| compound | system | method | remark | ¹⁷O quadrupolar coupling constant C_Q [MHz] | asymmetry parameter of the nuclear quadrupole interaction |
|---|---|---|---|---|---|
| amorphous InGaZnO4 (cooled at 270 K/ps) | O atom (neighbours Zn at 1.84 Å (which has 3 O), In at 2.09 Å (6 O), In at 2.11 Å (6 O); 3.0 Å from the defect) at an O vacancy (charge 0; the missing O was bonded to 1 In, 1 Ga and 2 Zn; nearest metals Ga at 1.7 Å, In at 1.8 Å, Zn at 2.5 Å, Zn at 2.6 Å and Ga at 3.4 Å) | LAK on r2SCAN geometries | such values missed their lab check; a learned potential made the glass | 3.64 | 0.45 |